Calculations on Ti3HSiO (Cmcm, No. 63) with r2SCAN yield a density of 4.70 g/cm³, a cohesive energy of 5.37 eV/atom and a states at Fermi level of 0.514 per eV per atom.

With r2SCAN, we obtain for Sr3GeN3 (R-3, No. 148) a density of 4.73 g/cm³, an energy above competing phases of -2 meV/atom and a cohesive energy of 4.18 eV/atom.

With r2SCAN, we obtain for Ta2Be17 (R-3m, No. 166) a density of 5.14 g/cm³, an energy above competing phases of -26 meV/atom, a cohesive energy of 4.43 eV/atom and a states at Fermi level of 0.19 per eV per atom. When it is measured, the density is 5.05 g/cm³ (X-ray density).

With r2SCAN, we obtain for Ca2Pt6B (Fm-3m) a density of 14.64 g/cm³, a cohesive energy of 5.74 eV/atom and a states at Fermi level of 0.45 per eV per atom.